Computed values

formula, space group, case, theory, remark, result
HfZrO₄, "Pc, #7", "zirconium–oxygen divacancy, O site, CN = 1 Hf + 2 Zr, ⟨d⟩ = 2.11 Å, M = 1 μB (q = -1) and 0 μB (q = -2)", DD-r2SCAN, one charge is never the lowest (negative U); the host also self-traps holes; such values missed their lab check, vertical emission energy if radiative (hole capture at charge -2) 0.44 eV; vertical photoionization energy (hole release from charge -1) 3.34 eV
interstitial O near the interface of SiO2 on 4H-SiC(11-20), -, "0.8 Å into the amorphous SiO2 from interface 1, bonded to 2 Si at charge +1, bonded to 2 Si at charge -2", HISS, one site in one model; its rebonding leaves an atom further out short of a bond; the defect moves or rebonds away from this site; not converged with the cell's size; its depth differs with its charge; the same calculation in HSE06 missed its lab check, transition level above valence band of 4H-SiC (-1/-2) 2.12 eV
elementary step Ti(CH₃)* → Ti(CH₂)* + H* at the Si/Ti-terminated (0001) surface of Ti₅Si₃, -, -, optB88-vdW//rev-vdW-DF2, this method puts whole depositions too far uphill; the program warned about an electronic state, reaction energy (each species adsorbed separately) -0.83 eV
amorphous HfO2 on monolayer MoS2, -, Hf atom (bonded to 6 O at 1.92 to 2.39 Å; 2.5 Å from the defect's centre; 6.1 Å into the amorphous HfO2 from the interface) at an O vacancy (charge +2; 4.2 Å into the amorphous HfO2 from the interface) in a stack, r2SCAN ΔSCF on HSE06+D3(BJ) geometries, atoms' shifts narrowly missed their lab check; one small model of the interface; the frozen core made Hf's shifts 21% too large in test molecules, core-level Hf 4f binding-energy shift (relative to the mean line inside the amorphous HfO2 without the defect) 0.44 eV